Relaxed structures from a DFT study of a free-standing (10-10) film of 12 cation layers cut from α (corundum, R-3c) Al2O3; indexed on a 4.8 × 4.8 × 13.0 Å cell, with 2 × (O replaced by 2 Cl) on each face per 62 Å² cell

They can include metastable forms, forms that only their symmetry keeps from distorting, and reference structures, such as a clean host or a free molecule. Many lattices were held, and may come from another functional. Learned potentials proposed many of the starting structures, and made any amorphous part.

A film (48 Al, 8 Cl and 68 O atoms), relaxed in r2SCAN+rVV10:
124
Lattice="4.7496 0 0 0 12.9631 0 0 0 33.2" pbc="T T F"
Cl 1.425 3.096 7.03
Cl 3.385 5.721 6.982
Cl 1.173 9.469 8.004
Al 4.739 4.412 8.091
Cl 3.807 12.044 8.176
O 3.852 3.181 8.949
O 0.939 5.565 8.997
Al 2.349 2.185 9.173
Al 2.437 6.58 9.249
Al 2.408 10.753 9.162
O 0.869 1.207 9.261
O 3.916 7.574 9.277
O 1.54 11.747 10.292
O 3.332 1.19 10.419
Al 4.736 2.444 10.422
O 3.199 5.428 10.363
Al 0.009 6.275 10.435
O 1.44 7.603 10.43
Al 4.674 8.765 10.425
Al 0.171 12.907 10.389
O 1.641 3.2 10.55
O 3.2 9.829 10.455
Al 2.411 4.554 11.71
O 0.925 9.694 11.742
O 0.759 1.077 11.76
O 3.844 3.252 11.825
O 4.008 7.606 11.761
Al 2.343 8.4 11.835
Al 2.383 11.08 11.792
O 4.022 11.936 11.834
Al 2.383 1.922 11.881
O 0.765 5.416 11.9
O 3.091 9.741 13.024
O 1.661 3.245 13.08
Al 0.008 10.559 13.126
Al 4.746 0.232 13.177
Al 0.017 4.091 13.175
O 3.308 5.401 13.171
Al 4.744 6.713 13.189
O 1.451 11.872 13.162
O 3.112 1.075 13.314
O 1.641 7.563 13.298
O 0.732 5.402 14.442
O 4.017 11.873 14.401
Al 2.382 6.229 14.54
Al 2.374 8.881 14.544
Al 2.372 12.725 14.544
O 0.923 1.072 14.555
Al 2.38 2.413 14.568
O 3.824 7.565 14.552
O 0.724 9.722 14.629
O 4.033 3.243 14.668
O 3.107 1.079 15.81
O 1.645 7.562 15.805
Al 0.003 1.919 15.917
O 1.459 3.242 15.936
Al 0 4.558 15.923
Al 4.749 8.398 15.917
O 3.295 9.726 15.902
Al 0 11.038 15.891
O 3.103 5.402 16.039
O 1.646 11.878 16.014
O 4.021 3.245 17.187
O 0.728 9.721 17.162
Al 2.378 0.241 17.285
Al 2.375 4.085 17.311
O 0.92 5.397 17.298
Al 2.374 6.724 17.284
Al 2.375 10.564 17.278
O 3.833 11.881 17.265
O 0.731 1.08 17.392
O 4.019 7.561 17.396
O 1.657 11.88 18.533
O 3.298 1.088 18.647
O 3.099 5.401 18.572
O 1.449 7.558 18.648
Al 0.005 12.71 18.634
Al 4.746 2.397 18.658
Al 4.749 6.242 18.657
Al 0.007 8.894 18.66
O 1.642 3.25 18.801
O 3.106 9.721 18.759
O 0.736 1.084 19.889
O 4.015 7.56 19.902
Al 2.371 1.927 20.026
O 3.826 3.25 20.04
Al 2.369 8.41 20.011
O 0.933 9.722 20.03
Al 2.392 11.032 20.027
Al 2.382 4.563 20.074
O 4.036 11.877 20.122
O 0.716 5.381 20.177
Al 0.008 0.237 21.322
O 3.139 9.707 21.301
O 3.134 1.082 21.442
O 1.646 3.187 21.367
Al 0.007 4.043 21.41
Al 4.718 6.723 21.365
O 1.633 7.517 21.438
O 1.468 11.87 21.377
O 3.299 5.428 21.458
Al 0.036 10.569 21.491
O 0.824 5.295 22.745
O 4.015 11.922 22.652
O 0.957 0.969 22.784
Al 2.545 2.216 22.814
Al 2.298 6.357 22.774
O 3.814 7.519 22.769
Al 2.384 8.847 22.765
O 0.823 9.693 22.838
Al 2.361 12.679 22.78
O 3.914 3.377 22.911
O 3.243 0.952 23.941
O 1.542 7.547 23.922
Al 0.033 4.371 24.039
Al 0.062 8.54 23.952
Al 4.723 12.936 24.029
O 3.314 9.556 24.203
O 1.477 11.94 24.253
Cl 1.434 3.081 25.024
Al 2.364 10.708 25.11
Cl 3.551 5.656 25.2
Cl 1.01 9.399 26.218
Cl 3.799 12.024 26.171

A film (48 Al, 8 Cl and 68 O atoms), relaxed in r2SCAN+rVV10:
124
Lattice="4.7496 0 0 0 12.9631 0 0 0 34" pbc="T T F"
Cl 0.918 3.702 7.019
Cl 3.193 5.879 7.873
Cl 1.393 0.918 8.733
Al 4.742 4.541 8.712
Cl 1.27 9.629 8.87
O 4.101 3.168 9.676
O 3.97 11.842 9.731
Al 2.66 2.18 9.829
O 0.914 5.577 9.77
Al 2.425 6.615 9.985
Al 2.579 10.918 9.997
O 3.916 7.609 10.077
O 3.468 1.188 11.11
O 1.716 3.031 11.134
O 3.18 5.426 11.113
Al 4.699 12.556 11.125
Al 4.744 6.303 11.185
O 1.433 7.605 11.21
Al 4.683 8.809 11.185
O 1.584 11.821 11.153
Al 0.033 2.487 11.297
O 3.141 9.783 11.346
O 0.774 1.055 12.367
Al 2.431 4.597 12.487
O 4.016 7.595 12.546
Al 2.407 1.877 12.577
O 3.838 3.266 12.587
O 0.765 5.38 12.637
Al 2.362 8.418 12.578
O 0.897 9.706 12.559
Al 2.338 11.041 12.605
O 3.991 11.904 12.698
O 1.655 3.226 13.753
Al 0.021 0.223 13.902
Al 0.029 4.115 13.936
O 3.315 5.399 13.936
O 3.072 9.739 13.858
Al 4.726 10.547 13.939
O 3.13 1.077 14.032
Al 0.003 6.736 13.953
O 1.439 11.886 13.96
O 1.65 7.559 14.064
O 0.744 5.396 15.189
O 4.02 11.884 15.207
O 0.933 1.09 15.276
Al 2.384 2.411 15.285
Al 2.388 6.243 15.299
O 3.829 7.56 15.331
Al 2.367 8.88 15.329
Al 2.381 12.72 15.318
O 4.033 3.243 15.403
O 0.717 9.722 15.429
O 3.107 1.082 16.554
O 1.643 7.563 16.575
Al 0.009 1.919 16.664
O 1.463 3.243 16.659
Al 0.002 4.56 16.672
Al 4.747 8.404 16.688
O 3.29 9.724 16.7
Al 4.749 11.043 16.683
O 3.107 5.4 16.784
O 1.647 11.888 16.803
O 4.027 3.24 17.927
Al 2.38 0.245 18.047
Al 2.38 4.083 18.041
O 0.921 5.399 18.038
Al 2.375 6.724 18.049
O 0.729 9.73 17.951
O 0.734 1.081 18.149
Al 2.376 10.567 18.073
O 3.831 11.882 18.06
O 4.021 7.564 18.162
O 3.097 5.4 19.3
O 1.654 11.885 19.335
O 3.305 1.078 19.408
Al 4.748 2.413 19.421
Al 4.748 6.231 19.403
O 1.455 7.572 19.413
Al 0.006 8.881 19.424
Al 0.004 12.724 19.418
O 1.648 3.239 19.521
O 3.11 9.734 19.565
O 0.739 1.079 20.661
O 4.017 7.568 20.657
Al 2.385 1.931 20.773
O 3.822 3.241 20.794
Al 2.363 4.553 20.791
Al 2.382 8.41 20.792
O 0.927 9.734 20.805
Al 2.371 11.046 20.838
O 0.718 5.397 20.889
O 4.037 11.865 20.94
Al 0.036 0.244 22.126
O 1.615 3.226 22.064
O 3.285 5.39 22.143
Al 4.745 6.72 22.089
O 3.106 9.67 22.132
O 3.121 1.038 22.2
O 1.619 7.566 22.209
Al 4.745 10.527 22.175
O 1.454 11.912 22.221
Al 4.719 4.089 22.255
O 0.738 5.442 23.419
O 0.939 1.039 23.532
Al 2.37 2.368 23.528
Al 2.392 6.199 23.547
O 3.929 11.778 23.508
Al 2.456 12.842 23.536
O 3.931 3.213 23.601
O 3.796 7.452 23.551
Al 2.208 8.7 23.58
O 0.839 9.861 23.676
O 3.212 1.068 24.685
Al 4.692 2.06 24.715
O 1.509 7.436 24.708
Al 0.03 6.456 24.796
Al 4.719 10.856 24.803
O 1.44 3.076 24.966
O 3.276 5.46 25.02
Cl 3.317 9.567 25.787
Al 2.389 4.227 25.875
Cl 1.199 12.142 25.966
Cl 0.954 5.542 26.938
Cl 3.743 2.917 26.981

A film (48 Al, 8 Cl and 68 O atoms), relaxed in r2SCAN+rVV10:
124
Lattice="4.7496 0 0 0 12.9631 0 0 0 33" pbc="T T F"
Cl 1.423 3.098 7.038
Cl 3.382 5.723 6.992
Cl 1.172 9.469 8.015
Al 4.737 4.414 8.099
Cl 3.808 12.042 8.19
O 3.851 3.181 8.955
O 0.937 5.567 9.006
Al 2.347 2.185 9.18
Al 2.406 10.752 9.175
O 0.868 1.206 9.269
Al 2.435 6.583 9.257
O 3.915 7.576 9.286
O 1.538 11.747 10.303
O 3.331 1.189 10.426
Al 4.735 2.444 10.428
O 3.197 5.429 10.371
Al 0.007 6.276 10.444
O 1.438 7.605 10.44
Al 4.672 8.766 10.436
Al 0.169 12.906 10.398
O 3.198 9.828 10.468
O 1.64 3.2 10.556
Al 2.409 4.554 11.717
O 0.759 1.077 11.769
O 3.842 3.252 11.831
O 4.006 7.606 11.771
Al 2.342 8.401 11.845
O 0.923 9.695 11.754
Al 2.381 11.08 11.804
O 4.02 11.936 11.847
Al 2.382 1.922 11.888
O 0.763 5.416 11.906
O 3.09 9.742 13.036
O 1.661 3.245 13.086
Al 0.006 10.561 13.139
Al 4.746 0.233 13.187
Al 0.016 4.09 13.181
O 3.306 5.402 13.176
Al 4.743 6.713 13.197
O 1.45 11.873 13.174
O 3.111 1.075 13.322
O 1.639 7.565 13.307
O 0.73 5.403 14.447
O 4.016 11.874 14.415
Al 2.38 6.231 14.546
O 0.923 1.071 14.566
Al 2.38 2.412 14.573
O 3.822 7.568 14.559
Al 2.372 8.883 14.555
O 0.723 9.724 14.642
Al 2.371 12.726 14.557
O 4.032 3.242 14.674
O 3.108 1.079 15.821
O 1.642 7.565 15.813
Al 0.005 1.919 15.929
O 1.458 3.243 15.937
Al 4.749 4.559 15.927
Al 4.747 8.4 15.923
O 3.293 9.729 15.916
Al 4.749 11.04 15.907
O 3.101 5.402 16.04
O 1.647 11.879 16.032
O 4.023 3.243 17.193
O 0.726 9.724 17.176
Al 2.381 0.244 17.299
Al 2.377 4.086 17.306
O 0.915 5.401 17.3
Al 2.368 6.726 17.293
Al 2.374 10.566 17.294
O 3.835 11.881 17.288
O 0.735 1.079 17.404
O 4.014 7.564 17.4
O 3.091 5.401 18.565
O 1.659 11.88 18.558
O 3.307 1.082 18.662
Al 0.002 2.403 18.673
Al 4.74 6.239 18.66
O 1.443 7.566 18.658
Al 4.749 8.885 18.665
Al 0.009 12.719 18.655
O 1.646 3.247 18.788
O 3.104 9.729 18.779
O 0.751 1.077 19.9
O 4 7.56 19.899
Al 2.386 1.93 20.04
Al 2.364 8.411 20.036
O 0.925 9.73 20.045
Al 2.392 11.031 20.049
O 3.825 3.248 20.052
Al 2.359 4.55 20.055
O 0.704 5.39 20.175
O 4.046 11.87 20.17
O 1.623 3.194 21.323
O 3.128 9.676 21.317
Al 0.057 0.234 21.36
O 3.174 1.076 21.442
O 3.267 5.42 21.418
Al 4.693 6.717 21.36
O 1.577 7.559 21.441
Al 0.019 10.548 21.447
O 1.484 11.901 21.413
Al 4.732 4.066 21.452
Al 2.258 6.366 22.676
Al 2.492 12.846 22.674
O 0.946 0.961 22.767
O 0.797 5.286 22.757
O 3.804 7.445 22.767
O 3.954 11.768 22.752
Al 2.377 2.413 22.891
Al 2.374 8.896 22.887
O 3.866 3.421 22.955
O 0.885 9.904 22.951
O 3.161 1.037 23.9
O 1.59 7.521 23.9
O 1.311 2.98 24.201
Al 0.127 4.28 24.186
O 3.44 9.464 24.197
Al 4.624 10.763 24.181
Al 0.057 1.573 24.289
Al 4.693 8.056 24.289
Cl 4.073 6.041 25.388
Cl 0.676 12.521 25.387
Cl 4.035 2.923 26.008
Cl 0.714 9.405 26.007
